DFT results

| formula | space group | case | functional | remark | result | lab value |
|---|---|---|---|---|---|---|
| BiSbSe$_3$ | - | freestanding sheet | DFT (PBE) | - | conduction band minimum below the vacuum level 5.1 eV | - |
| orthorhombic ordered Hf$_{0.5}$Zr$_{0.5}$GeO$_4$ | Amm2, orthorhombic | - | DFT (PBEsol) | - | conduction-band effective mass 0.25 m_e | - |
| 1T-SnSe$_2$ | P-3m1, trigonal | -1% uniaxial strain along [1-100] | PBE+D3 | - | computed band gap 0.5 eV | unstrained SnSe2 (P-3m1): band gap = 1.05 eV (approximate value) |
| rhombohedral CrAl$_2$B$_6$ | R-3m, rhombohedral | - | MACE-MPA-0 (machine-learned potential) | - | V/N 8 Å³ per atom | - |
| hexagonal ZrNiAl | P-62m, hexagonal | -4.5% biaxial strain in the (0001) plane | DFT (PBEsol) | - | strain component in the direction normal to (0001) 8.587 % | - |
| trigonal In$_3$AsSb$_2$ | P3m1, trigonal | - | PET-OMAD-S (machine-learned potential) | - | Voigt–Reuss–Hill shear modulus 20.50 GPa; Young's modulus (Voigt–Reuss–Hill average) 53.34 GPa; single-crystal elastic constant C11 72.64 GPa; single-crystal elastic constant C12 33.45 GPa; single-crystal elastic constant C13 25.96 GPa; single-crystal elastic constant C33 85.91 GPa | - |
| TiCoNiSi6 | P3m1 | - | PET-MAD-S 1.6 (machine-learned potential) | - | V/N 14 Å³ per atom | - |
| tetragonal Al$_5$N$_3$As$_2$ | I-4m2, tetragonal | - | PET-OMat-S (machine-learned potential) | without LO-TO splitting | maximum zone-center phonon frequency (no LO-TO splitting) 577 cm⁻¹ | - |